crystal & symmetry & case & theory & remark & result \\
\hline
Ir$_{3}$GdB$_{2}$ & P6/mmm & - & r2SCAN & the magnetic order is undecided & modulus of the electron spin polarization P(E$_{F}$) 14 %; energy of the lowest non-ferromagnetic order relative to the ferromagnetic state 2 meV per magnetic atom \\
Sm₂PdO₄ & Cmce & - & HSE06 & 4f levels left out & calculated energy band gap 1.68 eV \\
PtAgO$_{2}$ & P2/m & (1 0 1) slab & the study of adsorption in HSE06 (starting from r2SCAN's structures) & - & DFT-HSE06 adsorption energy of atomic hydrogen -2.02 eV \\
Ti$_{4}$TbN$_{6}$ & Cmcm & - & PBEsol & - & heat of formation -1.74 eV atom⁻¹ \\
Zn2InGaO5 & P63/mmc & - & r2SCAN & - & clamped-ion permittivity ε$_{∞}$ computed with the r2SCAN functional 4.07 \\
SiAs & P$\bar{3}$m1 & - & r2SCAN+D4 & - & modulus of rigidity 23 GPa; Young's modulus E 58 GPa \\
Sr2CoTeO6 & P21/c & ion: O, by: vacancy, directions: 3 & a learned potential (on structures that it relaxed and DFT didn't) & - & MLIP migration energy for three-dimensional vacancy-mediated O diffusion 1.60 eV \\
GaTb$_{4}$S$_{3}$ & Pm$\bar{3}$m & (1 0 0) slab & r2SCAN & on the Tb2GaS side of (100), N next to Tb, H to Ga and Tb & kinetic barrier to dissociation of surface-bound NH$_{3}$ with the r2SCAN meta-GGA 1.09 eV; r2SCAN NH$_{3}$(g) dissociative chemisorption barrier 0.22 eV; r2SCAN final-state (FS) energy of NH$_{3}$ split into neighbouring adsorbates -0.54 eV; transition-state (TS) energy for NH$_{3}$ splitting at the r2SCAN level 0.222 eV \\